First-principles data

We ran fully quasi-harmonic phonons in HSE06 (with r2SCAN's k-mesh correction) on HgCd3Te4 (space group P-43m) and found that its average linear thermal expansion coefficient at 300 K (HSE06, full QHA) is 7.6 10⁻⁶/K.
We ran fully quasi-harmonic phonons in HSE06 (with r2SCAN's k-mesh correction) on Sc2InN (space group P6_3/mmc) and found that its average linear thermal expansion coefficient at 300 K (HSE06, full QHA) is 9.7 10⁻⁶/K.